Calculated properties

Compound  Space group  System  Functional  Remark  Result
gaseous V(NtBu)Cl3  -  name: (tert-butylimido)trichlorovanadium  PBE0-D3(BJ)//ωB97X-D3(BJ)  not checked against measurements; the ion is at best metastable  adiabatic ionization energy 9.42 eV
α-Al<sub>2</sub>O<sub>3</sub>  -  Mg<sub>Al</sub>-Ga<sub>Al</sub> associate, charge +2, spin 3/2, about C1 symmetry, nucleus: Ga with 6 O at 1.87 to 2.08 Å, part of the defect, 4.92 Å from the atom with the most spin  r²SCAN on HSE06 geometries  the isotropic part lacks core polarization; in a test radical the isotropic part was over 25% off the all-electron value  isotropic ⁶⁹Ga hyperfine coupling a -5.14 MHz; axial ⁶⁹Ga hyperfine coupling b (A∥ = a + 2b) 0.41 MHz
a bilayer of GaSe-type Ga2SeTe (Se-Ga-Ga-Te from the bottom) midway between AbbA BccB and AbbA CaaC stacking  -  sites lettered from the bottom, anions in capitals  optB86b-vdW  not checked against measurements; sensitive to the choice of valence shells  energy relative to AbbA BccB stacking 20.88 meV per unit cell; interlayer spacing between the facing atomic planes 3.435 Å
a-SiO<sub>2</sub> on a-InGaZnO<sub>4</sub>  -  Zn atom (bonded to 1 N at 1.91 Å and 3 O at 1.92 to 2.08 Å; bonded to the added N; 0.5 Å into the amorphous InGaZnO4 from the interface) at an O vacancy with added N (charge +1; 0.3 Å into the amorphous InGaZnO4 from the interface) in a stack  PBEsol ΔSCF on HSE06 geometries  atoms' shifts narrowly missed their lab check; one small model of the interface; includes a wider rearrangement of the stack  core-level Zn 2p binding-energy shift (relative to the same atom without the defect) 0.39 eV; initial-state part of the Zn 2p shift (relative to the same atom without the defect) 0.60 eV; final-state (screening) part of the Zn 2p shift (relative to the same atom without the defect) -0.21 eV
the aqueous cleavage of the Si-O bond of Si(CH3)F2-OSiH3 (a cluster model of a low-k organosilicate) by HF  -  3 further explicit waters, etchant at 1 mol/L, associative path  DLPNO-CCSD(T)/CBS//B3LYP-D4 plus ωB97M-V/SMD solvation  this method missed its lab check  Gibbs energy barrier at 25 °C (largest rise from the reactants or any minimum reached first) 63.7 kJ/mol; log10 of the Eyring rate per bond in s⁻¹ (25 °C, 1 mol/L of etchant) 1.6
ZnTe  -  Te vacancy, in the q = +2 charge state  PBEsol (partly with r²SCAN force constants) + T-matrix  not checked against measurements; the defect's scattering is probably a little low; a charged defect's resonance can depend on the cell's size; a lower structure may have been missed; this charge state may not be the stable one  lowest resonant phonon-scattering frequency (sharp or broad, from the scattering phase shifts) 2.4 THz
H<sub>3</sub>PO<sub>4</sub>-induced splitting of InCl<sub>2</sub>(H<sub>2</sub>O)-OIn(OH)<sub>2</sub>(H<sub>2</sub>O) (In<sub>2</sub>O<sub>3</sub> model cluster) at its In–O bond under aqueous conditions  -  1 M etchant, 3 more waters treated explicitly, bond from the metal to the incoming group forms first  LC-ωPBE-D3(BJ)/SMD//B3LYP-D4  this method missed its lab check; in ωB97M-V/SMD it lies below a neighboring minimum, so is no barrier from that side; includes the metal's uptake of water; the metal may hold too few waters; forms with a further bridge, which can be much lower, were left out  Gibbs energy of the first transition state relative to the separated reactants (In-O forms and H transfer, 25 °C) -67.3 kJ/mol
hexagonal La<sub>2</sub>O<sub>3</sub>  -  Co<sub>La</sub> center, charge +1, spin 5/2, about C3v symmetry, nucleus: O with 1 Co at 1.79 Å and 3 La at 2.62 to 2.70 Å, 1.79 Å from the atom with the most spin, mean of 3 alike  HSE06 hybrid DFT  -  isotropic ¹⁷O hyperfine coupling a -14.0 MHz; axial ¹⁷O hyperfine coupling b (A∥ = a + 2b) 2.30 MHz; quadrupole coupling eQVzz/h of ¹⁷O 2.21 MHz; field-gradient asymmetry η 0.60; net spin on the atom (in its Voronoi cell) 0.448 electrons; net s spin on the atom (in its PAW sphere) 0.011 electrons
bare MgO(100) surface  -  F atom (bonded to 5 Mg of the surface) of the adsorbed product of the step WF6 → WF5* + F*, surface coverage 0.71 nm⁻²  r²SCAN ΔSCF on r²SCAN+rVV10 geometries  not checked against measurements; the product may have lower forms  core-level F 1s binding-energy shift (relative to F bonded to W in gaseous WF6) -3.06 eV; initial-state part of the F 1s shift (relative to F bonded to W in gaseous WF6) -2.36 eV; final-state (screening) part of the F 1s shift (relative to F bonded to W in gaseous WF6) -0.70 eV
amorphous In-Ga-Zn oxide (In:Ga:Zn = 4:1:1)  -  In atom (bonded to 6 O; 3.14 Å from the defect) at an O vacancy (charge +2; the missing O was bonded to 2 In and 1 Zn; nearest metals In at 2.3 Å, Zn at 2.4 Å, In at 2.6 Å, Zn at 2.9 Å and In at 3.1 Å)  r2SCAN meta-GGA  not checked against measurements; a learned potential made the glass; without the cell's charged background, about 0.2 eV higher per unit of positive charge; with the core hole its sign may differ  initial-state In 1s binding-energy shift (relative to its element's mean in the defect-free film) 0.06 eV; initial-state In 1s binding-energy shift (relative to the same atom without the defect) 0.11 eV
Q³ α-cristobalite SiO<sub>2</sub>(101) surface (4.9 SiOH nm⁻²)  -  gain peak (mostly the umbrella of CH3 bonded to C) in the infrared difference spectrum (after less before, reacting groups only, field normal to the surface, 20 cm-1 line width) of the step O-HfCl3* + iPrOH → O-HfCl2(OiPr)* + HCl (earlier: HfCl4 binds at O-H and loses Cl as HCl), in-plane cell area of 1.6 nm²  r²SCAN+rVV10  not checked against measurements; the product may have lower forms  infrared intensity gained (per cell, as that of one line of the same height) 6.6 km/mol
clean AlN(0001)-(2×2) surface with Al adatoms  -  reaction AlCl3(g) → AlCl2* + Cl* (dissociative adsorption; AlCl2 goes to the Al adatom and Cl to the Al rest atom) at an adatom and the nearest rest atom (bare Al and bare Al), A = 1.00 nm² per surface cell  HSE06-D3(BJ)//r²SCAN+rVV10  r2SCAN+rVV10 missed its lab check on barriers; a barrierless path may exist; a lower path may exist; one fragment hasn't reached its own site; other bonds change too; the saddle may be that of another motion  reverse barrier 0.87 eV
the reaction Si2H6* → SiH3SiH2* + H* on Si-terminated TaSi2(10-12) precovered with 11.8 Si per nm²  -  1.53 nm² cell  rev-vdW-DF2  -  Si-H distance in the transition state (breaking bond) 1.75 Å; magnitude of the transition state's imaginary frequency (rigid slab) 445 cm-1; net Bader charge on the adsorbate in the transition state -0.24 e; zero-point correction to the forward barrier -0.10 eV
CoCl<sub>2</sub>(10-14) plus one CoCl<sub>2</sub> unit  -  ligand transfer Cl* + Hacac → acac* + HCl, which hands acac to the added Co atom (originally bonded to 4 Cl), surface area of 1.49 nm² per cell  RPBE//r²SCAN+rVV10  not checked against measurements  adsorption energy before reaction (negative if bound) -0.42 eV; reaction energy (from the separated reactants to the separated products) -0.07 eV; reaction energy (from the separated reactants to the adsorbed products, before desorption) 0.00 eV; desorption energy of the gaseous product -0.06 eV
the reaction SiH4* → SiH3* + H* on Si-terminated tetragonal WSi2(112) precovered with 14.5 O per nm²  -  1.24 nm² cell  optB88-vdW//rev-vdW-DF2  the same calculation in rev-vdW-DF2 missed its lab check on clean surfaces' barriers; the surface itself rearranges; the layer rearranges into a lower form than its reference; the layer has a lower arrangement that the search missed; the barrier may be too high, as the path starts above the reactants' lowest state; the layer rearranges into a higher form than its reference, and a lower one may exist; may include a further rebuilding of the surface  reverse activation barrier from the separately adsorbed products 2.24 eV
cubic InP  F-43m  substitutional S on the P site at the In-core 90° Shockley partial, Burgers vector 1/6⟨112⟩, line along ⟨110⟩, glide plane (111), core structure: glide set, with the double-period reconstruction, one defect per 16.7 Å of line  r2SCAN meta-GGA  -  distance from S to its nearest atom (at the core, charge +1) 2.58 Å; Löwdin charge of S (at the core, charge +1) -0.29 e; distance of its best site from the core's centre (charge +1) 4.8 Å; excess Voronoi volume of its best site in the clean core (charge +1) -2.9 %
bcc W Σ3(111)[1-10] symmetric tilt grain boundary with interstitial P  -  GB coverage: 1 P/(0.17 nm²), loading: tension along the GB normal, T: 0 K, lateral lattice: fixed, bicrystal: 30 sites, min. width: 4.5 Å, GB spacing: 14 Å  r2SCAN meta-GGA  not checked against measurements; less sure, as a step didn't converge; the boundary with P gave way in part first, so it may depend much on the loading steps  change in the ideal tensile strength from the clean boundary's -34.1 %
monoclinic HfO2  P21/c  Lu on Hf's site next to S on O's site, charge 0, spin 1/2, on the O site with 3 Hf at a mean 2.08 Å, about C1 symmetry, nucleus: Lu with 6 O at 2.14 to 2.31 Å and 1 S at 2.89 Å, part of the defect, 2.89 Å from the atom with the most spin  HSE06 hybrid DFT  this charge is never the stable one  net spin on the atom (in its Voronoi cell) 0.021 electrons; net s spin on the atom (in its PAW sphere) 0.001 electrons; net p spin on the atom (in its PAW sphere) 0.002 electrons; net d spin on the atom (in its PAW sphere) 0.010 electrons; net f spin on the atom (in its PAW sphere) 0.004 electrons
cubic TaN  Fm-3m  freestanding 1.91-nm-thick (111)-oriented thin film, 15-atomic-layer slab, Ta termination on both surfaces, 300 K, current ∥ [10-1]  PBEsol on rescaled r²SCAN geometries  not checked against measurements  ballistic conductance per width (Fermi level shifted by -0.2 eV) 21.8 G₀/nm; ballistic conductance per width (Fermi level shifted by -0.1 eV) 22.3 G₀/nm; ballistic conductance per width (Fermi level shifted by +0.1 eV) 24.4 G₀/nm; ballistic conductance per width (Fermi level shifted by +0.2 eV) 24.4 G₀/nm
monoclinic Ga<sub>2</sub>O<sub>3</sub>  -  v<sub>O</sub>-Li<sub>Ga</sub> associate, O site: 3-fold Ga coordination, mean distance 1.91 Å, Ga site: 6-fold O coordination, mean distance 2.00 Å, net moment 1 μB (q = -1) and 0 μB (q = -2), metastable geometry for q = -2  HSE06 + one-dimensional multiphonon theory  one charge is never the lowest (negative U); the host also self-traps holes; from an extrapolated curve; other routes probably dominate; such values missed their lab check badly, and real capture can be far faster  direct multiphonon capture cross-section at 300 K (hole capture at charge -2) 1.1e-19 cm²; direct multiphonon capture cross-section at 150 K (hole capture at charge -2) 1.5e-20 cm²; direct multiphonon capture cross-section at 450 K (hole capture at charge -2) 8.2e-19 cm²; direct multiphonon capture coefficient at 300 K (hole capture at charge -2) 6.6e-13 cm³/s; activation energy of the capture cross-section near 300 K (hole capture at charge -2) 0.11 eV
amorphous In-Ga-Zn-O (In:Ga:Zn = 2:3:1)  -  O atom (bonded to 2 Ga and 1 Zn; 3.96 Å from the defect) at an O vacancy holding one H (charge +1; as H on metal; the missing O was bonded to 1 In and 2 Ga; nearest metals Ga at 1.6 Å, In at 2.5 Å, Ga at 2.8 Å, Ga at 2.8 Å and In at 3.2 Å)  r2SCAN meta-GGA  not checked against measurements; a learned potential made the glass; includes a lasting rearrangement of the glass; without the cell's charged background, about 0.2 eV higher per unit of positive charge; with the core hole its sign may differ  initial-state O 1s binding-energy shift (relative to its element's mean in the defect-free film) 0.02 eV; initial-state O 1s binding-energy shift (relative to the same atom without the defect) 0.09 eV
Ge(100)-(2×1) with every dimer capped by one OH and one H, the OH groups aligned on one side of the row  -  Cl atom (in ClF, which has no bond to the surface; bonded to F) of reacted ClF3 (split into ClF (with no bond to the surface) and 2 × F (on Ge)), surface coverage 0.78 nm⁻²  r²SCAN on r²SCAN+rVV10 geometries  other products may be lower; less sure, as electrons probably drifted into a level that the hole pulls down; a charge-transfer final state, so the main line may lie higher  Bader charge of Cl (with the core hole, counting its charge) 0.52 e; adsorbate's gain of Bader electrons with the core hole (which overstates the charge transfer) 0.73
monoclinic ZnGaInO<sub>4</sub>  P2/m  v<sub>Zn</sub>-Mg<sub>Zn</sub> associate, cation-ordered structure, total magnetic moment 1 μB for q = -1 and 0 μB for q = -2  HSE06 hybrid DFT  one charge is never the lowest (negative U); the carrier changes its orbital on the way; such barriers missed their lab check, and real ones can be far lower  classical capture barrier from the configuration-coordinate curves (electron capture at charge -1) 0.04 eV; Marcus capture barrier (electron capture at charge -1) 0.13 eV; Marcus capture barrier (hole capture at charge -2) 0.00 eV
reaction Mo((CH<sub>3</sub>)<sub>3</sub>CN)2(N(CH<sub>3</sub>)<sub>2</sub>)2* → Mo(CH<sub>3</sub>C(CH<sub>2</sub>)(CH<sub>3</sub>)N)((CH<sub>3</sub>)<sub>3</sub>CN)(N(CH<sub>3</sub>)<sub>2</sub>)2* + H* on Mo(110) precovered with 14.3 Al per nm²  -  in-plane cell area 1.75 nm²  harmonic transition-state theory on RPBE//rev-vdW-DF2  may be too fast, as any rise to the separated fragments isn't counted; the reactant is unbound in this method, so this means little  log10 of the forward rate constant in s⁻¹ (200 °C) -0.1; log10 of the forward rate constant in s⁻¹ (300 °C) 2.1; log10 of the forward rate constant in s⁻¹ (400 °C) 3.7
complex formation in water (HPO<sub>4</sub>²⁻ + [Mo(H<sub>2</sub>O)<sub>6</sub>]³⁺ ⇌ [Mo(HPO<sub>4</sub>)(H<sub>2</sub>O)<sub>5</sub>]⁺ + H<sub>2</sub>O)  -  ligand, in any protonation state: phosphate  LC-ωPBE-D3(BJ)/SMD//B3LYP-D4 with no outer waters  the same calculation in ωB97M-V/SMD missed its lab check; the method's mean absolute error on like measurements is 10.4 log units  log10 of the binding constant at 25 °C 23.8
amorphous In-Ga-Zn-O (In:Ga:Zn = 5:1:3)  -  O atom (of those within 4 Å) whose 1s level changes most at an O vacancy holding one H (charge +1)  HSE06 ΔSCF on r²SCAN geometries  not checked against measurements; a learned potential made the glass; some sites aren't minima in HSE06; some sites include a lasting rearrangement of the glass  scatter (1σ) of the core-level O 1s binding-energy shift (over 18 sites) 0.38 eV
gas-phase dissociative ionization e⁻ + LaH(OEt)2 → LaH(OEt) + OEt⁺ (rearranged) + 2 e⁻  -  -  CCSD(T)//ωB97X-D3(BJ)  not checked against measurements  thermochemical threshold energy at 0 K 11.18 eV
amorphous In-Ga-Zn-O (In:Ga:Zn = 10:1:1)  -  Ga atom (with a share of the trapped electrons; neighbours O at 1.84, 1.88 and 1.94 Å; nearest metal In at 2.90 Å; 1.72 Å from the defect) at an O vacancy (charge 0; the missing O was bonded to 3 In and 1 Ga; nearest metals Ga at 1.7 Å, In at 1.9 Å, In at 2.4 Å, In at 2.9 Å and In at 3.5 Å)  HSE06 on r²SCAN geometries  such values missed their lab check; a learned potential made the glass  quadrupole coupling C_Q of ⁷¹Ga 12.9 MHz; field-gradient asymmetry η 0.43
Cl loss from Nb(CH<sub>3</sub>)<sub>3</sub>Cl<sub>2</sub>* to give Nb(CH<sub>3</sub>)<sub>3</sub>Cl* and Cl* on the Si-terminated (10-12) facet of NbSi<sub>2</sub> already carrying 9.8 H adatoms per nm²  -  in-plane cell area 1.53 nm²  harmonic transition-state theory on optB88-vdW//rev-vdW-DF2  the same calculation in rev-vdW-DF2 missed its lab check on clean surfaces' barriers; the layer rearranges into a higher form than its reference, and a lower one may exist; the saddle has no imaginary mode on a rigid slab; the surface itself rearranges; may be too fast, as any rise to the separated fragments isn't counted  log10 of the forward rate constant in s⁻¹ (200 °C) 8.5; log10 of the forward rate constant in s⁻¹ (300 °C) 9.4; log10 of the forward rate constant in s⁻¹ (400 °C) 10.0
reaction CH2C* → CH2* + C* on Al-terminated D023-ZrAl3(110)  -  -  harmonic transition-state theory on RPBE//rev-vdW-DF2  -  log10 of the forward rate constant in s⁻¹ (200 °C) -3.7; log10 of the forward rate constant in s⁻¹ (300 °C) -0.7; log10 of the forward rate constant in s⁻¹ (400 °C) 1.3; log10 of the backward rate constant in s⁻¹ (300 °C, per site at unit coverages) -0.2
clean Ru(10-10) + 6.5 O/nm²  -  recoil ejection of O from the surface, topmost O, bonded to 3 Ru atoms of the slab, initial velocity along the outward normal, 0.92 nm² supercell, T = 0 K  r²SCAN molecular dynamics  this method missed its lab check on differences between elements' cohesive energies  threshold recoil energy 5.94 eV; ratio of the threshold recoil energy to the frozen-atom removal energy 1.08
Ge substituting for Hf near the a-HfO<sub>2</sub>/a-SiO<sub>2</sub> interface  -  site in the amorphous HfO<sub>2</sub> film, 0.1 Å off interface 2, CN = 7 (O)  r2SCAN meta-GGA  one site in one model; includes a wider rearrangement of the stack; not converged with the cell's size; the same calculation in HSE06 missed its lab check  effective correlation energy U (charge -1) -0.84 eV